First-principles data

At the RPBE on rescaled rev-vdW-DF2 geometries level, substitutional S at a site 3.0 Å below the Mo(100) surface (remark: the same calculation in rev-vdW-DF2 missed its lab check on pure metals) shows an incorporation energy of S in place of Mo (vs. gaseous H2S less H2 for S, crystalline Mo for the removed atom) of 1.42 eV and a segregation energy relative to the equivalent site 4.6 Å below the surface (negative if this site is favored) of -0.77 eV.
According to BEEF-vdW on rescaled rev-vdW-DF2 geometries, Mo_W in the outermost atomic layer of W(110) (remark: the same calculation in rev-vdW-DF2 missed its lab check on pure metals) has an energy to replace one tungsten atom with molybdenum using the elemental solids as reservoirs of -0.20 eV and a segregation energy relative to the equivalent site 4.4 Å below the surface (negative if this site is favored) of -0.18 eV.
At the BEEF-vdW on rescaled rev-vdW-DF2 geometries level, Ge in place of one Ta atom 0.6 Å below the N-terminated ε-TaN(10-11) surface (Ge relaxes off the site) (remark: the same calculation in rev-vdW-DF2 missed its lab check on pure metals) shows an energy to replace one tantalum atom with germanium using the elemental solids as reservoirs of 1.19 eV.
According to BEEF-vdW on rescaled rev-vdW-DF2 geometries, substitutional F at a lattice site 2.0 Å below the ferromagnetic Ni(111) surface (remark: the same calculation in rev-vdW-DF2 missed its lab check on pure metals) has a substitution energy with F referenced to HF(g) − ½ H2(g) and Ni to ferromagnetic bulk Ni of 2.80 eV and a segregation energy relative to the equivalent site 4.0 Å below the surface (negative if this site is favored) of -0.13 eV.
At the r²SCAN+rVV10 on rescaled rev-vdW-DF2 geometries level, phosphorus incorporated at one Si lattice site 4.2 Å beneath the TaSi2(10-12) surface (Si-terminated) (remark: the same calculation in rev-vdW-DF2 missed its lab check on pure metals) shows a substitution energy E_sub with PH3 gas minus 3/2 H2 as the P reservoir and solid Si as the Si reservoir of -0.25 eV.
According to RPBE on r²SCAN geometries, Si_W in a-W4N (mean over sites) (remark: not checked against measurements; a learned potential made the glass) has a substitutional formation energy referenced to bulk Si and bulk W of -0.42 eV.
According to r²SCAN+rVV10 on rescaled rev-vdW-DF2 geometries, substitutional Ru at a site 1.8 Å below the Rh(100) surface (remark: the same calculation in rev-vdW-DF2 missed its lab check on pure metals) has an energy to replace one rhodium atom with ruthenium using the elemental solids as reservoirs of -0.06 eV and a segregation energy relative to the equivalent site 3.7 Å below the surface (negative if this site is favored) of -0.14 eV.
At the DFT-r2SCAN level, Ti on W's site in amorphous WSi2 (mean over sites) (remark: not checked against measurements; a learned potential made the glass) shows a substitutional formation energy referenced to bulk Ti and bulk W of -1.03 eV.
According to RPBE on rescaled rev-vdW-DF2 geometries, Pd in place of one Si atom 0.6 Å below the Si-terminated C54-TiSi2(111) surface (axes a < b < c) (remark: the same calculation in rev-vdW-DF2 missed its lab check on pure metals; the clean surface is partly reconstructed; metastable, as a structure with a displaced host atom lies lower) has an energy to replace one silicon atom with palladium using the elemental solids as reservoirs of 0.31 eV and a segregation energy relative to the equivalent site 4.4 Å below the surface (negative if this site is favored) of -0.33 eV.
According to r²SCAN+rVV10 on rescaled rev-vdW-DF2 geometries, one molybdenum atom incorporated on the nickel sublattice of NiAl at 2.1 Å below the Al/Ni-terminated (110) face (remark: the same calculation in rev-vdW-DF2 missed its lab check on pure metals) has an incorporation energy of Mo in place of Ni with respect to crystalline Mo and ferromagnetic crystalline Ni of 2.16 eV and a segregation energy relative to the equivalent site 4.2 Å below the surface (negative if this site is favored) of 0.31 eV.
At the rev-vdW-DF2 level, Ni/Si-terminated NiSi(111) with one Ni atom 0.3 Å below the surface replaced by Ti (axes b < a < c, Ti relaxes off the site) (remark: this method missed its lab check on pure metals) shows an incorporation energy of Ti in place of Ni with respect to crystalline Ti and ferromagnetic crystalline Ni of 0.34 eV and a segregation energy relative to the equivalent site 4.0 Å below the surface (negative if this site is favored) of -0.79 eV.
At the r²SCAN+rVV10 on rescaled rev-vdW-DF2 geometries level, the hexagonal MoSi2(10-11) surface (Si-terminated) containing one Ti-on-Mo point defect at a depth of 2.4 Å (remark: the same calculation in rev-vdW-DF2 missed its lab check on pure metals) shows an energy to replace one molybdenum atom with titanium using the elemental solids as reservoirs of -0.08 eV and a segregation energy relative to the equivalent site 4.6 Å below the surface (negative if this site is favored) of 0.19 eV.
At the RPBE on rescaled rev-vdW-DF2 geometries level, Hf in place of one Si atom in the top plane of the Si-terminated CoSi2(111) surface (remark: the same calculation in rev-vdW-DF2 missed its lab check on pure metals; the thin clean slab is slightly more stable with its upper planes slid) shows an energy to replace one silicon atom with hafnium using the elemental solids as reservoirs of 0.28 eV and a segregation energy relative to the equivalent site 6.1 Å below the surface (negative if this site is favored) of -0.15 eV.
According to r²SCAN+rVV10 on rescaled rev-vdW-DF2 geometries, substitutional I at a site 2.1 Å below the Ru(0001) surface (remark: the same calculation in rev-vdW-DF2 missed its lab check on pure metals) has an I_Ru defect formation energy with chemical potentials fixed by gas-phase HI minus ½ H2 for I and the elemental solid for Ru of 3.91 eV and a segregation energy relative to the equivalent site 4.2 Å below the surface (negative if this site is favored) of 0.03 eV.
At the BEEF-vdW on rescaled rev-vdW-DF2 geometries level, substitutional Zn at the Ti site 4.2 Å below the Al-terminated γ-TiAl(110) surface (indices of the four-atom cell) (remark: the same calculation in rev-vdW-DF2 missed its lab check on pure metals) shows an energy to replace one titanium atom with zinc using the elemental solids as reservoirs of 0.41 eV.
At the rev-vdW-DF2 level, F in place of one Ni atom 4.4 Å below the Ni-terminated δ-Ni2Si(100) surface (axes b < a < c) (remark: this method missed its lab check on pure metals; the clean slab may be magnetic) shows a substitution energy with F referenced to HF(g) − ½ H2(g) and Ni to ferromagnetic bulk Ni of 3.01 eV.
At the RPBE on r²SCAN geometries level, Ir_W in a-Ta40W35Si25 (mean over sites) (remark: not checked against measurements; a learned potential made the glass; only 2 sites gave a value) shows a substitutional formation energy referenced to bulk Ir and bulk W of -1.19 eV.
According to BEEF-vdW on rescaled rev-vdW-DF2 geometries, Ta in place of one Al atom 2.2 Å below the Al/Rh-terminated RhAl(110) surface (remark: the same calculation in rev-vdW-DF2 missed its lab check on pure metals) has an energy to replace one aluminum atom with tantalum using the elemental solids as reservoirs of 1.12 eV and a segregation energy relative to the equivalent site 4.3 Å below the surface (negative if this site is favored) of -0.45 eV.
At the rev-vdW-DF2 level, substitutional I at a site 3.9 Å below the Pd(100) surface (remark: this method missed its lab check on pure metals) shows an I_Pd defect formation energy with chemical potentials fixed by gas-phase HI minus ½ H2 for I and the elemental solid for Pd of 0.10 eV.
At the RPBE on rescaled rev-vdW-DF2 geometries level, substitutional In at a lattice site 4.6 Å below the stepped Ir(211) surface (remark: the same calculation in rev-vdW-DF2 missed its lab check on pure metals) shows a substitution energy E_sub with InH3 gas minus 3/2 H2 as the In reservoir and solid Ir as the Ir reservoir of -0.81 eV.
According to r²SCAN+rVV10 on rescaled rev-vdW-DF2 geometries, Ag_Al in the outermost atomic layer of Al(111) (remark: the same calculation in rev-vdW-DF2 missed its lab check on pure metals) has an energy to replace one aluminum atom with silver using the elemental solids as reservoirs of -0.01 eV and a segregation energy relative to the equivalent site 4.7 Å below the surface (negative if this site is favored) of -0.32 eV.
According to BEEF-vdW on rescaled rev-vdW-DF2 geometries, one tin atom incorporated on the iridium sublattice of IrAl at 2.3 Å below the Al/Ir-terminated (110) face (remark: the same calculation in rev-vdW-DF2 missed its lab check on pure metals) has a substitution energy referenced to solid α-Sn and solid Ir of 3.00 eV and a segregation energy relative to the equivalent site 4.4 Å below the surface (negative if this site is favored) of -1.10 eV.
At the RPBE on rescaled rev-vdW-DF2 geometries level, substitutional Br at a site 4.1 Å below the Cu(111) surface (remark: the same calculation in rev-vdW-DF2 missed its lab check on pure metals) shows a Br_Cu defect formation energy with chemical potentials fixed by gas-phase HBr minus ½ H2 for Br and the elemental solid for Cu of 2.68 eV.
At the DFT-r2SCAN level, Y_Ti in a-Ti42C17N41 (mean over sites) (remark: not checked against measurements; a learned potential made the glass) shows a substitutional formation energy referenced to bulk Y and bulk Ti of 1.27 eV.
At the DFT-r2SCAN level, Re_Ti in a-Ti42C17N41 (mean over sites) (remark: not checked against measurements; a learned potential made the glass) shows a substitutional formation energy referenced to bulk Re and bulk Ti of 3.45 eV.
According to RPBE on rescaled rev-vdW-DF2 geometries, Ti in place of one Si atom 5.1 Å below the Si/Ti-terminated Ti5Si3(0001) surface (remark: the same calculation in rev-vdW-DF2 missed its lab check on pure metals) has an energy to replace one silicon atom with titanium using the elemental solids as reservoirs of 3.00 eV.
According to RPBE on rescaled rev-vdW-DF2 geometries, substitutional Si at the Mo site 4.1 Å below the surface of Si-terminated Mo3Si(110) (remark: the same calculation in rev-vdW-DF2 missed its lab check on pure metals) has an energy to replace one molybdenum atom with silicon using the elemental solids as reservoirs of 1.01 eV.
At the rev-vdW-DF2 level, boron incorporated at one Si lattice site 0.4 Å beneath the NbSi2(10-12) surface (Si-terminated) (B relaxes off the site) (remark: this method missed its lab check on pure metals) shows a substitution energy E_sub with BH3 gas minus 3/2 H2 as the B reservoir and solid Si as the Si reservoir of -0.17 eV and a segregation energy relative to the equivalent site 4.1 Å below the surface (negative if this site is favored) of -0.75 eV.
According to r²SCAN+rVV10 on rescaled rev-vdW-DF2 geometries, Si in place of one Ru atom 0.2 Å below the Ru/Si-terminated CsCl-type RuSi(110) surface (remark: the same calculation in rev-vdW-DF2 missed its lab check on pure metals) has an energy to replace one ruthenium atom with silicon using the elemental solids as reservoirs of 1.96 eV and a segregation energy relative to the equivalent site 4.2 Å below the surface (negative if this site is favored) of -1.88 eV.
At the BEEF-vdW on rescaled rev-vdW-DF2 geometries level, Co/Si-terminated CoSi(100) with one Co atom 4.3 Å below the surface replaced by B (B relaxes off the site) (remark: the same calculation in rev-vdW-DF2 missed its lab check on pure metals; the clean slab may be magnetic) shows an incorporation energy of B in place of Co (B supplied by gaseous BH3 minus 3/2 H2, removed atom added to the ferromagnetic Co crystal) of 2.52 eV.
According to r²SCAN+rVV10 on rescaled rev-vdW-DF2 geometries, Al/Ru-terminated RuAl(110) with one Al atom 4.2 Å below the surface replaced by F (remark: the same calculation in rev-vdW-DF2 missed its lab check on pure metals; the slab may have a lower magnetic state) has a F_Al defect formation energy with chemical potentials fixed by gas-phase HF minus ½ H2 for F and the elemental solid for Al of 5.91 eV.
According to RPBE on rescaled rev-vdW-DF2 geometries, N in place of one Si atom in the top plane of the Si-terminated NiSi2(111) surface (N relaxes off the site) (remark: the same calculation in rev-vdW-DF2 missed its lab check on pure metals) has a substitution energy E_sub with NH3 gas minus 3/2 H2 as the N reservoir and solid Si as the Si reservoir of 3.02 eV and a segregation energy relative to the equivalent site 4.6 Å below the surface (negative if this site is favored) of -0.27 eV.